Simulation summary

Task: estimate the r2SCAN result for K6Be4O(CO3)6 [R-3].
Answer: formation enthalpy -2.08 eV atom⁻¹

Q: What does r2SCAN give for tetragonal VP [I41md, No. 109]?
A: The formation enthalpy is -0.89 eV atom⁻¹.
Experimentally, VP (P63/mmc) has a formation enthalpy of -255.2 kJ/mol (298 K, relative to red phosphorus).

Q: What does r2SCAN give for orthorhombic Ti4MoNi3 [Cmcm, No. 63]?
A: The bulk modulus is 166 GPa.

Q: What does r²SCAN+rVV10 give for triclinic Y2BiO5 [P-1, No. 2]?
A: The atomic volume is 14.5 Å³/atom.